compound  case  method  average Ba–O(carboxyl) bond length [Å]  mean barium–oxygen distance for coordinated OH⁻ [Å]  average Ba–O distance to the coordinated water molecules [Å]  number of hydrogen bonds accepted from the solute by outer-shell water molecules  number of H-bonds accepted from outer-shell waters
[Ba(C₂O₄)(OH)(H₂O)₆]− in water  dodecahedral, singlet, ligand bound by 1 carboxyl O; ligand, in any protonation state: oxalate  B3LYP-D4/C-PCM with 12 explicit outer waters  2.765  2.795  2.877  8  9